According to DD-RSH-CAM, Sb substituting for Pb in PbTiO3 (P21/m) (1 in 6) has a calculated gap between the highest occupied and lowest unoccupied levels of 2.795 eV, a net spin magnetisation per cell of 1 μB and a maximum atom-resolved spin moment of 0.728 μB.